{"compound": "ordered ZrSe0.25Te1.75", "space_group": "P3m1, No. 156", "method": "rev-vdW-DF2", "density ρ [g/cc]": 6.204, "nearest-neighbor distance averaged over all atoms [Å]": 2.885, "lattice parameter a [Å]": 3.879, "c-axis length [Å]": 27.47, "mean bond length between the Zr site and its 6 nearest neighbours [Å]": 2.896}